Within r²SCAN, Ta incorporated on the Hf sublattice next to Y incorporated on the Hf sublattice (Ta_{Hf}–Y_{Hf}) in polar orthorhombic HfO2 (space group No. 29) is found to have a metastable double acceptor level (-2/-1) above Ev of 4.55 eV.
Within HSE06, Hf incorporated on the Zr sublattice next to a native O interstitial (Hf_{Zr}–O_{i}) in m-ZrO2 is found to have a metastable double donor level (+1/+2) above Ev of 1.01 eV, a metastable double donor level (+1/+2) below Ec of 4.20 eV, a metastable donor level (0/+1) above Ev of 0.97 eV, a metastable donor level (0/+1) below Ec of 4.24 eV, a metastable acceptor level (-1/0) above Ev of 2.89 eV and a metastable acceptor level (-1/0) below Ec of 2.32 eV.